Relaxed structures from a DFT study of the gas-phase protolysis HfCl4 + CH3C(O)OH → Hf(CH3C(O)O)Cl3 + HCl

They can include metastable forms and fragments. Learned potentials proposed many of the starting structures.

A free molecule (2 C, 3 Cl, 3 H, 1 Hf and 2 O atoms, singlet), relaxed in ωB97X-D3(BJ):
11
pbc="F F F"
Hf -0.529 -1.077 1.481
C 0.595 1.208 -1.669
H -0.047 2.102 -1.673
H 0.386 0.649 -2.592
H 1.65 1.5 -1.618
C 0.223 0.367 -0.493
O 1.015 0.145 0.471
O -0.946 -0.167 -0.412
Cl -2.682 -1.991 1.502
Cl 0.833 -2.96 1.593
Cl -0.499 0.223 3.41

The reactants' complex (2 C, 4 Cl, 4 H, 1 Hf and 2 O atoms, singlet), relaxed in ωB97X-D3(BJ):
13
pbc="F F F"
Hf 0.986 -1.974 0.498
Cl 0.887 -1.319 2.744
Cl -1.065 -2.546 -0.63
Cl 1.57 -4.211 0.845
Cl 2.851 -1.35 -0.772
C -0.438 2.359 -0.205
H -0.769 2.634 0.81
H 0.615 2.648 -0.309
H -1.072 2.873 -0.938
C -0.563 0.875 -0.331
O 0.306 0.112 0.105
O -1.657 0.445 -0.905
H -1.651 -0.547 -0.912
